{"compound": "monoclinic MoIn23As8Te24", "space_group": "Cm", "method": "r²SCAN+rVV10", "density [g/cm³]": 5.67, "decomposition energy ΔE_d (compound minus competing phases) [meV atom⁻¹]": 53, "cohesion energy [eV atom⁻¹]": 3.06, "DOS at E_F [per eV per atom]": 0.00}